Calculated properties

## NbAs (I4$_{1}$md), freestanding 0.59 nm thick membrane with (001) surface orientation, made, thickness: 4 atomic layers, termination: asymmetric (Nb on top), top-side adsorbate: ordered N at 8.3 atoms/nm², temperature: 300 K, transport axis: in-plane <100> with the lower conductance
r2SCAN meta-GGA results
remark: not checked against measurements; for the clean film: magnetic here, unlike the bulk, perhaps spuriously
ballistic conductance normalised by that of the bare film for the same transport direction: 2.20

## TiSi$_{2}$ (Fddd), freestanding 1.07 nm thick membrane with (001) surface orientation, made, axes chosen so that a < b < c, 5-atomic-layer slab, ordered oxygen overlayer on the upper surface, coverage 5.1 atoms nm⁻², 300 K, current in the [1$\bar{1}$0] direction
r2SCAN meta-GGA results
remark: not checked against measurements; for the clean film: magnetic here, unlike the bulk, perhaps spuriously; for the clean film: functionals differ widely on its moments
ballistic conductance normalised by that of the bare film for the same transport direction: 1.11

## Ir (Fm$\bar{3}$m), freestanding 1.09 nm thick membrane with (110) surface orientation, made, 8 atomic layers thick, top surface covered by an ordered oxygen overlayer at 9.5 atoms nm⁻², T = 300 K, current ∥ [001]
r2SCAN meta-GGA results
remark: not checked against measurements; for the clean film: a lower magnetic state may have been missed; for the clean film: magnetic here, unlike the bulk, perhaps spuriously; for the clean film: functionals differ widely on its moments
ballistic conductance normalised by that of the bare film for the same transport direction: 0.850

## NiAl (Pm$\bar{3}$m), freestanding 0.72 nm thick membrane with (100) surface orientation, made, 5 atomic planes, Al termination on each side, ordered Cl adsorption on the top surface at 6.1 atoms nm⁻², [010] transport at 300 K
r2SCAN meta-GGA results
remark: not checked against measurements; for the clean film: a slightly lower magnetic state may exist
ballistic conductance normalised by that of the bare film for the same transport direction: 0.633